We ran PBE on a N dopant on an O site (site 1 of 3) in GeSi2O6 (space group C2) (16.7% N) and found that its net spin moment of the cell is 1 μB and its largest spin moment on one atom is 0.546 μB.

We ran PBE on a Cd dopant on an Al site in zinc-blende aluminum arsenide (1 in 27) (remark: doubtful) and found that its net spin moment of the cell is 0.211 μB and its largest spin moment on one atom is 0.013 μB.

We ran r²SCAN on a neutral Zr-on-Na antisite (site 2 of 2) in Na3ZrF8 (space group Cmcm) (24-atom cell) and found that its net spin moment of the cell is 1 μB and its largest spin moment on one atom is 0.659 μB.

We ran LDA on a neutral Li vacancy (14-fold site) in LiH2N (space group C2) (32-atom cell) and found that its net spin moment of the cell is 1 μB and its largest spin moment on one atom is 0.096 μB.